Computed values

| Formula | Symmetry | Case | Method | Remark | Result |
|---|---|---|---|---|---|
| monoclinic ZrO2 | P21/c | Mg on Zr's site, net spin 1 μB at charge -1 and 0 μB at charge -2 | r2SCAN | one charge is never the lowest (negative U); such energies were too low in their lab check | vertical emission energy for radiative electron capture at charge state -1 2.70 eV |
| layered hexagonal (held flat) ZnO with Zr on 2.08% of the cation sites and compensating vacancies on 2.08% of the cation sites | - | stress-free, one quasi-random Zn46ZrO48 cell | HSE06 on r2SCAN+rVV10 geometries | not checked against measurements | VBO vs. wurtzite phase, anion-site alignment -0.30 eV; ΔCBM vs. wurtzite, anion alignment 0.05 eV |
| hydroxylated α-Al2O3(0001) (15.3 bridging OH/nm²) | - | band of the Mo-O stretch of O bonded to Al and Mo (one mode per cell) at the reacting site before the step O-MoCl4* + H2O → O-MoCl3(OH)* + HCl (earlier: MoCl5 binds at O-H and loses Cl as HCl), 1.4 nm² cell | rev-vdW-DF2 | such values missed their lab check in r2SCAN+rVV10 | harmonic normal-mode frequency 898 cm^-1 |
| reaction Rh(acac)(CO)2* → Rh(CH3C(O)CHC(CH2)O)(CO)2* + H* on Rh(211) precovered with 1.7 acac per nm² | - | 1.78 nm² cell, acac: acetylacetonate | r2SCAN+rVV10//rev-vdW-DF2 | the same calculation in rev-vdW-DF2 missed its lab check on clean surfaces' barriers; the slab's lower magnetic state isn't used; it binds differently on the clean surface | change in transition-state energy from the clean surface, with both energies relative to the gas 1.59 eV |
| adsorbed SiF on the (100) surface of iridium | - | 1.19 nm² cell | rev-vdW-DF2 | at best metastable in rev-vdW-DF2; a forced packing, past saturation | average formation energy per adsorbate at a coverage of 14.3 nm⁻², relative to gas-phase HF, SiH4 and H2 -2.54 eV |
| a-InGaZnO (In:Ga:Zn = 1:3:6) | - | In atom (bonded to 5 O; 3.96 Å from the defect) at an O vacancy with one H 2.9 Å away (charge -1; as H on metal; the missing O was bonded to 1 Ga and 2 Zn; the metals nearest to the vacant site are Ga at 1.5 Å, Zn at 1.7 Å, Zn at 1.8 Å, Zn at 2.7 Å and Ga at 3.3 Å) | r2SCAN | not checked against measurements; a learned potential made the glass; metals trap two of the electrons, and in HSE06 such forms are almost never as stable as charge +1; without the cell's charged background, about 0.2 eV higher per unit of positive charge; with the core hole its sign may differ | In 1s binding energy shift in the initial-state approximation, relative to the In mean in the pristine film -0.06 eV; initial-state contribution to the In 1s binding energy shift, referenced to the same atom with no defect present -0.01 eV |
| Ruddlesden-Popper phase Ba5Hf4O13 | - | stress-free, space group I4/mmm | r2SCAN+rVV10 | not checked against measurements | ECN of Hf 6; maximum hafnium offset with respect to its site in the ideal structure 0.03 angstrom; maximum oxygen offset with respect to its site in the ideal structure 0.03 angstrom |
| gas-phase oxidative addition RhCp + HBr → RhHCpBr | - | - | r2SCAN-D4//ωB97X-D3(BJ) | the same calculation in ωB97M-V missed its lab check on transition metals' reaction enthalpies | enthalpy of reaction at 298 K -249.9 kJ mol⁻¹ |
| dimerized Ge(100)-(2×1) with one terminal Ge-H bond per dimer atom | - | etch step (*Ge)2(*GeH)GeF + HF(g) → (*Ge)2GeF2 + *GeH2 (HF breaking the Ge-Ge dimer bond), 1.28 nm² cell | transition-state theory on RPBE//r2SCAN+rVV10 | r2SCAN+rVV10 missed its lab check on barriers | log10 of the rate constant in s⁻¹ for reaction from the adsorbed state at 25 °C -9.5; log10 of the rate constant in s⁻¹ for reaction from the adsorbed state at 250 °C 0.0 |
| Si3N4 (amorphous, surface NH2: 4.3 nm⁻², surface NH: 4.3 nm⁻²) | - | etch step (*N)2(*NH)SiF + HCl(g) → (*N)(*NH)SiClF + *NH (HCl breaking the Si-N back bond (to *N)), at the Si that starts bonded to F at 1.61, N at 1.70, N at 1.78 and N at 1.82 Å, whose 1.78 Å bond breaks, 1.16 nm² cell | HSE06-D3(BJ)//r2SCAN+rVV10 | r2SCAN+rVV10 missed its lab check on barriers; a higher saddle may lie on the way; its edge-sharing tetrahedra may be unusually reactive; one patch of a glass that a learned potential made; one site of one small amorphous model; the saddle covers only part of the step; the surface is metastable, as it has a lower form | transition-state energy relative to the separated reactants 0.29 eV; Ea (reverse) 1.26 eV |
| W(110) (clean surface) | - | C atom (in C11H10Co2O5; bonded to O and Co, and to 4 W of the surface) of the adsorbed product of the step CCTBA → CO* + C11H10Co2O5* (CCTBA dissociates at its Co-C bond), coverage 0.88 per nm² | RPBE ΔSCF on r2SCAN+rVV10 geometries | not checked against measurements; the product may have lower forms | core-level C 1s binding-energy shift (relative to C bonded to O and Co in gaseous CCTBA, a mean over 6 such atoms, after adding the adsorbate-free surface's work function) -3.65 eV |
| gaseous Mo(C2H5)I3 | - | - | r2SCAN-D4//ωB97X-D3(BJ) | the singlet is spin-contaminated, so the true gap may be twice this | S–T gap (E_singlet − E_triplet) 41.6 kJ mol⁻¹ |
| dinickel silicide | No. 62 | Cu-on-Si substitution | r2SCAN | not checked against measurements | heat of solution of copper (references: bulk Cu and bulk Si) 1.40 eV |
| clean GaN(10-10) slab | - | band of the antisymmetric C-H stretch of CH3 bonded to N (the highest in wavenumber of 3 such; 2 modes per cell) at the reacting site after the step Hf(NMe2)4 → Hf(NMe2)3* + NMe2*, 1.0 nm² cell | PBEsol | the product may have lower forms | average length of the bonds undergoing the stretching vibration 1.101 angstrom |
| W-O bond breaking by H2O2(aq), without O-O scission, in WO3 modeled as a WO2(OH)-OWO2OH cluster | - | 3 further explicit waters, etchant at 1 mol/L, a path on which the metal first binds the new group | PBE0-D3(BJ)/SMD//B3LYP-D4 | this method missed its lab check; the metal has fewer neighbors than in many solids, so may react far more easily than its film; the metal may hold too few waters; ωB97M-V's barriers on metals are below measured ones; forms with a further bridge, which can be much lower, were left out | overall free-energy barrier ΔG‡ (25 °C, largest climb from the reactants or any earlier minimum) 46.9 kJ mol⁻¹; lg(k/s⁻¹) per bond from Eyring theory at 25 °C and c(etchant) = 1 mol/L 4.6 |
| Al2SbAs | No. 115 | Pb-on-Al substitution, an ordered alloy | DD-RSH-CAM | this method missed its lab check on levels | zero-phonon line for hole capture in charge state 0 1.11 eV; relaxation energy for hole capture in charge state 0 0.24 eV; mean phonon energy of the q → q + 1 hole-capture transition with q = 0 23 meV; HR factor S, lower limit (h⁺ capture, charge state 0) 10.4; classical nonradiative hole-trapping barrier (defect charge 0 before capture) 0.79 eV; peak emission energy Eem for hole capture at charge 0 (if radiative) 0.87 eV |
| molybdenum disilicide | No. 139 | cleavage along a (001) plane doped with Ti at Mo sites, C11b structure, 2.44 Ti per nm² or 1 per 4 primitive cells of the plane, neutral cell, cut between atomic planes 1.33 Å apart, with Si outermost on both sides | r2SCAN | not checked against measurements | change in relaxed cleavage energy per titanium atom (energy of segregation from the crystal to the cleaved surface, negative means embrittlement) -0.89 eV; relative change in relaxed cleavage energy compared with the pristine crystal -7.0 %; relaxed cleavage energy (sum over both faces) 4.58 J/m² |
| zinc-blende SiGe | - | Cd-on-Si substitution, an ordered alloy, charge -1, spin 1/2, about Cs symmetry, nucleus: Ge with 4 Si at 2.39 to 2.40 Å, 3.79 Å from the atom with the most spin | r2SCAN on HSE06 geometries | sensitive to the k-mesh | ∫(ρ↑ − ρ↓) dV over the atom's Voronoi cell 0.029 electrons |
| aqueous conversion of [Pb(C2HO4)(H2O)2]⁺ (pyramidal, with the ion at the apex, singlet, ligand bound by 2 carboxyl O, protonated at carboxyl O) to [Pb(C2HO4)(H2O)5]⁺ (octahedral, singlet, ligand bound by 1 carboxyl O, protonated at carboxyl O) | - | balanced by liquid water; ligand, in any protonation state: oxalate | ωB97M-V/SMD//B3LYP-D4 with 12 explicit outer waters and a learned potential's vibrations | not checked against measurements; unsure by about 10 kJ/mol | standard-state Gibbs free energy change (25 °C) 14.0 kJ mol⁻¹ |
| β-Ga2O3 | C2/m | Zr on Ga's site next to interstitial O, charge -1, on the Ga site with 6 O at 1.94 to 2.07 Å, atom: Ga with 5 O at 1.89 to 1.91 Å, 1.9 Å from the defect | PBEsol ΔSCF on r2SCAN geometries | such values missed their lab check, which had only other elements | Ga 2p core-level shift relative to the same site in the perfect crystal -0.92 eV; Ga 2p XPS chemical shift vs. the mean of all gallium sites in the defect-free crystal -0.85 eV |
| the reaction TaI* → Ta* + I* on Al-terminated Al3Ta(110) precovered with 9.3 C per nm² | - | 1.4 nm² cell | RPBE//rev-vdW-DF2 | the layer has a lower arrangement that the search missed; the surface itself rearranges; counts from the reactant's rearranged layer; the search may have missed a lower arrangement of the layer; may include a further rebuilding of the surface | change in transition-state energy from the clean surface, with both energies relative to the gas -2.18 eV |
| bare AlN(10-10) | - | ordered monolayer of the phosphonic acid C12H24F3O3P (R-PO(OH)2 → RPO3H* + H*, R = 12,12,12-trifluorododecyl, H* on a surface anion) | BEEF-vdW on rev-vdW-DF2 geometries | this kind of calculation missed its lab check; at one density or more, protons moved, so the layer isn't quite the equation's product; at one density or more, the molecules pull a cation off the surface, and may etch it | surface density that minimises the energy per adsorbed molecule (2.59, 3.24 and 4.32 compared) 3.24 molecules/nm² |
| Si2H6 adsorption on clean P6_3mc ZnO(10-10) | - | coverage 0.75 per nm², intact | HSE06-D3//r2SCAN+rVV10 | not checked against measurements; at best metastable, as a reacted form is lower in r2SCAN+rVV10 | Ead (negative values indicate attraction to the surface) -0.91 eV |
| the reaction Ru(acac)2(CO)2* → Ru(acac)(CO)2* + acac* on Ru(10-15) precovered with 5.9 Si per nm² | - | 1.69 nm² cell, acac: acetylacetonate | harmonic transition-state theory on rev-vdW-DF2 | this method missed its lab check on clean surfaces' barriers; DFT didn't follow the whole path; may be too fast, as any rise to the separated fragments isn't counted | 200 °C forward rate constant, log10(k/s⁻¹) 5.3; 300 °C forward rate constant, log10(k/s⁻¹) 6.7; 400 °C forward rate constant, log10(k/s⁻¹) 7.7; log10 of the reactive sticking coefficient at 300 °C 0.0 |